Computed values

monoclinic platinum germanide Pt5Ge2 [C2/c, No. 15] / HSE / electronic density of states near the Fermi level (within about 0.4 eV) 0.369 states/eV per atom
tetragonal Hf-Co-Al compound HfCoAl2 [P4/mmm, No. 123], neutral Co monovacancy, 32-atom cell / GGA-PBEsol / electronic density of states near the Fermi level (within about 0.4 eV) 0.626 states/eV per atom / near-EF spin polarization -1.32 % / largest local spin magnetic moment μ_spin 0.436 μ_B
tetragonal Ba-Sr-Ca compound BaSr4Ca4 [I4/mmm, No. 139] / r²SCAN / electronic density of states near the Fermi level (within about 0.4 eV) 1.202 states/eV per atom
orthorhombic Ti3GeN [Cmcm, No. 63] / optPBE-vdW / electronic density of states near the Fermi level (within about 0.4 eV) 0.570 states/eV per atom
rhombohedral Pt2S3 (platinum sesquisulfide) [R-3m, No. 166] / rVV10 / electronic density of states near the Fermi level (within about 0.4 eV) 0.282 states/eV per atom
SrRhCoSn2 [P4/nmm] / GGA-PBEsol / electronic density of states near the Fermi level (within about 0.4 eV) 0.735 states/eV per atom
Sn3Si4 [C2/m], neutral Sn-on-Si antisite (site 4 of 4), 42-atom cell / HISS / electronic density of states near the Fermi level (within about 0.4 eV) 0.004 states/eV per atom
rhombohedral Mg-La-Al compound Mg2La3Al7 [R-3m, No. 166], In substituting for Al (7-fold site), 1 in 28 / TASK / electronic density of states near the Fermi level (within about 0.4 eV) 0.357 states/eV per atom
ThSi2-type yttrium disilicide / r2SCAN+SOC / electronic density of states near the Fermi level (within about 0.4 eV) 0.425 states/eV per atom
rhombohedral tantalum niobium vanadium nitride TaNb4VN6 [R3, No. 146] / HSEsol / electronic density of states near the Fermi level (within about 0.4 eV) 0.145 states/eV per atom
triclinic SrCaPd2CuGe3 [P1, No. 1] / GGA-PBEsol / electronic density of states near the Fermi level (within about 0.4 eV) 0.557 states/eV per atom / maximum zone-centre phonon frequency ω_max of the modelled cell 250.3 1/cm / mixing enthalpy with respect to Amm2 Ca2Pd2CuGe3 and Amm2 Sr2Pd2CuGe3 5.244 meV atom⁻¹
Ti4Ni4Ge3Si5 [Pm], Pt substituting for Ni (site 1 of 4), 1 in 8 / GGA-PBEsol / electronic density of states near the Fermi level (within about 0.4 eV) 0.660 states/eV per atom
trigonal zirconium oxide Zr2O [P312, No. 149] / r2SCAN+D3(BJ) / electronic density of states near the Fermi level (within about 0.4 eV) 0.402 states/eV per atom
cubic Sc-Ir-Co compound Sc2IrCo [Fm-3m, No. 225], neutral Co antisite on the Ir site, 32-atom cell / HSE / electronic density of states near the Fermi level (within about 0.4 eV) 0.357 states/eV per atom / near-EF spin polarization -15.95 % / net spin magnetic moment per cell 3.084 μ_B / largest local spin magnetic moment μ_spin 1.579 μ_B
rhombohedral hafnium titanium nitride Hf3Ti4N7 [R-3m, No. 166], H substituting for N (site 4 of 4), 4.76% H / r²SCAN / electronic density of states near the Fermi level (within about 0.4 eV) 0.359 states/eV per atom
orthorhombic aluminum germanide Al5Ge [Cmmm, No. 65], neutral Ge monovacancy, 36-atom cell / r²SCAN / electronic density of states near the Fermi level (within about 0.4 eV) 0.393 states/eV per atom